| formula | case | functional | remark | mean energy of the minority-spin Zr d level in the conduction band (above the valence band edge) [eV] | bottom of the minority-spin Zr d level in the conduction band (above the valence band edge) [eV] | top of the minority-spin Zr d level in the conduction band (above the valence band edge) [eV] | filling of the minority-spin Zr d level in the conduction band [%] | share on Zr of the minority-spin Zr d level in the conduction band [%] |
|---|---|---|---|---|---|---|---|---|
| Zr-doped GaAs (F-43m, 6.9×10²⁰ cm⁻³, 3.12% of Ga sites substituted) | periodically repeated neutral dopants, lattice constants fixed at the undoped r2SCAN values, no SOC | LAK on r2SCAN geometries | not checked against measurements | 2.24 | 1.93 | 2.63 | 0.0 | 43 |